We ran HSEsol on LiSiP [#63] and found that its formation energy from the elements is -0.40 eV atom⁻¹.
When LuRhSn [#189] is calculated with DFT (r2SCAN), the V/N is 20.0 Å^3/atom.
We ran DFT (r2SCAN) on K3OsNb2O9 [#164] and found that its maximum magnetic moment on an individual atom is 1.16 Bohr magnetons and its magnetization is 0.00 T.
We ran hybrid DFT (HSE06) on MoSBr [#216] and found that its calculated bandgap is 1.80 eV.
When Ce2MgSn4Bi [#139] is calculated with DFT (r2SCAN), the formation energy from the elements is -0.53 eV atom⁻¹.
When Ra2CoPdO4 [I4/mmm] is calculated with r²SCAN+U, the net magnetic moment μ is 0.00 Bohr magnetons per atom.
We ran DFT (r2SCAN) on Be3MnN3 [#20] and found that its net magnetic moment μ is 0.00 Bohr magnetons per atom.
We ran DFT (r2SCAN) on ThCoAl2Ge [I4mm] and found that its bulk elastic modulus is 114 GPa.
We ran r²SCAN+rVV10 on Mg3As2Cl12 [#8] and found that its net magnetic moment μ is 0.00 Bohr magnetons per atom.
We ran r²SCAN+rVV10 on KAgTe [#129] and found that its theoretical density is 5.11 g/cc, its energy above the lowest-energy combination of other phases is 15 meV per atom and its atomisation energy per atom is 2.93 eV atom⁻¹.
We ran DFT (r2SCAN) on Sc2(CN2)3 [#12] and found that its V/N is 13.5 Å^3/atom.
We ran DFT (r2SCAN) on InSiS3 [#148] (without spin polarization) and found that its theoretical density is 3.48 g/cc and its atomisation energy per atom is 3.91 eV atom⁻¹.